DFT results

1. Mg2SiO4 (P-3m1), +2.4% uniaxial strain along [1-100], other dimensions held: HSE12 calculated lowest direct bandgap 7.026 eV; vs measured: unstrained Mg2SiO4 (forsterite, Pnma): band gap 7.8 eV
2. SnSi5C2 (Amm2): GGA-PBEsol E_f 0.35 eV/atom
3. ScAlBi2O6 (Cm): GGA-PBEsol m_e* 0.92 m₀
4. Be5HgCdS7 (R3m): LDA (remark: doubtful: it includes the strain energy of another functional's geometry) E_f -0.86 eV/atom
5. AlGa3PAs3 (Amm2), +0.75% biaxial strain in the (001) plane: r²SCAN lowest zone-center optical phonon frequency (negative if imaginary) 66.63 1/cm
6. Hf2TiRu3Fe3Sn3 (Imm2): SevenNet-0 (machine-learned potential) V/N 15.6 Å³/atom
7. Mg3N2 (R-3c), +1% uniaxial strain along [0001]: HSE calculated lowest direct bandgap 2.296 eV; vs measured: unstrained Mg3N2 (anti-bixbyite, Ia-3): band gap 2.8 eV
8. Al3NPAs (Imm2), +1% uniaxial strain along [010]: LAK V/N 17.5 Å³/atom
9. Sn2MgFe3 (P6/mmm): MACE-MPA-0 (machine-learned potential) (remark: without LO-TO splitting) highest phonon wavenumber at q = 0 (without LO–TO splitting) 266 1/cm
10. Ti3AuN (Pm-3m), +3% biaxial strain in the (001) plane, other dimensions held: r²SCAN (remark: without LO-TO splitting) highest phonon wavenumber at q = 0 (without LO–TO splitting) 619 1/cm
11. Ag2Au2Mg4SrBa (Amm2): MACE-MPA-0 (machine-learned potential) polycrystalline transverse sound velocity 1.638 km/s, θ_D from elastic constants 185.0 K
12. RbHS (P21/m), +0.75% biaxial strain in the (010) plane: GGA-PBEsol (remark: without LO-TO splitting) highest phonon wavenumber at q = 0 (without LO–TO splitting) 2562 1/cm